Calculated properties

HSE06 on r2SCAN geometries gives a Zn atom (neighbours O at 1.85, 1.93 and 1.96 Å; nearest metal Ga at 2.73 Å; 2.16 Å from the defect) at an O vacancy (charge +1; the missing O was bonded to 4 Zn; nearest metals Zn at 1.8 Å, Zn at 2.0 Å, Zn at 2.2 Å, Zn at 2.7 Å and Zn at 3.6 Å) in a-GaZnO (Ga:Zn = 1:5) (remark: a learned potential made the glass; this form is never the stable one in HSE06) a l = 0 component of the spin population in the atom's PAW augmentation sphere of 0.004 electrons, a p-projected spin density integrated over the atomic PAW sphere of 0.010 electrons and a l = 2 spin population in the atom's PAW augmentation sphere of 0.006 electrons.

PBEsol ΔSCF on r2SCAN+rVV10 geometries predicts that an O atom (bonded to C; accepting an H bond from O) of intact adsorbed CO2 on amorphous InGaZnO4 surface at a coverage of 6.9 OH per nm² (at a coverage of 0.86/nm²) (remark: its lab check passed, but had no case like this; one small patch, and a learned potential made the glass; the surface is metastable, as it has a lower form; at best metastable, as a reacted form is lower; a bond of the surface opens) has a binding energy Eb of the oxygen 1s level with respect to the vacuum level of the surface without adsorbates (calibrated to one measured line) of 536.18 eV and a ΔBE(O 1s) vs. the substrate peak of 1.54 eV.